Computed values

[LDA] SnAs in R3m, nanosheet, 3 layers (remark: doubtful): EA = 4.61 eV
[HSE06] GeS₂(010) in Fdd2, 15.0 Å film: EA = 4.25 eV
[PBEsol] BaZnCl4 in Pbcn, (001) surface, 6.8 Å film: EA = 2.98 eV
[r2SCAN] Y₂Cs₂S₃Te(11-20) in P3m1, 4.1 Å film: EA = 2.08 eV
[HLE17] CuBaSF, slab cut parallel to the (100) plane, about 8 Å thick, with Cl for the outermost F: EA = 3.44 eV
[r2SCAN] BaTeSe₂(001) in C2/c, 7.2 Å film: EA = 3.80 eV
[PBEsol+D3] Hg₂CdTe₃(010) in Cc, 13.8 Å film: EA = 4.33 eV
[vdW-DF-C09] hafnon (HfSiO₄), (110) slab, 4.6 Å film: EA = 3.83 eV
[HISS+SOC] SnGeBi₂Se₅(010) in Cm, 5.8 Å film: EA = 3.93 eV
[MGGAC] La₂O₃(0001) in R-3c, 7.7 Å film: EA = 0.44 eV; vs expt.: La2O3 (P-3m1): electron affinity 1.9 eV
[HISS] SbAsO₃, nanosheet: EA = 1.27 eV
[r2SCAN+D4] SrHOI(11-20) in P6₃mc, 8.4 Å film: EA = 1.59 eV
[LDA] Zr₃S₃Se₂Te in Cm, nanosheet, 1 layer (remark: doubtful): EA = 5.20 eV
[HISS] melilite-type Y₂Be₂SiO₇(100), 10.9 Å film: EA = 1.17 eV
[HISS] AlIn₃As₄(11-20) in P3m1, 4.2 Å film: EA = 3.38 eV
[PBEsol] BiRaO₂I(100) in Cmcm, 12.3 Å film: EA = 3.73 eV
[HSE06] CuInS2 in Pnma, (100) surface, 12.8 Å film: EA = 4.65 eV; vs expt.: CuInS2 (chalcopyrite, I-42d): electron affinity 4.04 eV
[PBEsol] Pt₃TeS₄Se, Te_Se⁰ in a sheet, 36-atom cell (remark: doubtful): EA = 3.95 eV
[HISS+SOC] InGa4P4As in Cm, (010) surface, 3.9 Å film: EA = 3.46 eV
[LDA] MgCaSb(100) in I4/mmm, 4.4 Å film: EA = 2.86 eV
[PBEsol] Pb₂STe(11-20) in R3m, 10.6 Å film: EA = 3.52 eV
[HSE06+D3] Al₂Mg₂Se₅ in P-3m1, nanosheet, 2 layers: EA = 3.22 eV
[PBEsol] LaOBr(100) in P4/nmm, 12.3 Å film: EA = 1.79 eV
[optB88-vdW] TaO₂(010) in P2₁/c, 4.8 Å film: EA = 4.37 eV